crystal & symmetry & system & method & CBM depth below vacuum [eV] \\
\hline
Sn2GeSi (010) surface & P21/m & 6.4 Å thick hydrogen-passivated film & WC & 3.3 \\
HgPb2Br4 (001) surface & C2/m & t_film = 7.2 Å & HSE12s & 4.6 \\
Cu2SnSSe2 (110) surface & Cmc21 & t_film = 17.6 Å & r²SCAN & 4.9 \\
ZnTiN2 & Pna21 & (010) surface, 6.5 Å film & LDA & 3.0 \\
BaZnO2 (110) surface & Pna21 & t_film = 9.6 Å & LDA & 1.6 \\
Cd3Zn2S5 & - & (100)-cut slab, slab thickness ca. 8 Å, Miller indices {110} referred to the underlying cubic lattice & GGA-PBEsol & 4.1 \\
AgCdInS3 & Cm & (010) surface, 8.1 Å film & GGA-PBEsol & 4.5 \\
KPtO6I (11-20) surface & P312 & t_film = 5.2 Å & r2SCAN+D3(BJ)-ATM & 4.9 \\
NiS2 & P21/c & sheet, 2 layers & vdW-DF3-opt2 & 4.8 \\
GaPbIO6 (11-20) surface & P312 & t_film = 7.8 Å & BLYP & 4.6 \\
MgHf2O5 (001) surface & Cmcm & t_film = 10.4 Å & r2SCAN+rVV10 & 1.6 \\
TiSi2C3 (010) surface & Imm2 & t_film = 9.6 Å & r²SCAN & 5.3 \\